The recoil ejection of Ti from the surface of clean TiN(100) surface after addition of 22.4 O/nm² (Ti atom 2.15 Å below the topmost atom, with 5 Ti-O bonds to the surface, 14.77 eV recoil along the outward surface normal, 0.71 nm² cell, 0 K, single trajectory) was studied in r²SCAN molecular dynamics, where its kinetic energy of Ti along the surface normal at t = 68 fs equals 2.26 eV, its kinetic energy of Ti along the surface normal at t = 87.58 fs equals 1.56 eV, its kinetic energy of Ti along the surface normal at t = 108.37 fs equals 1.24 eV and its kinetic energy of Ti along the surface normal at t = 130.83 fs equals 1.11 eV.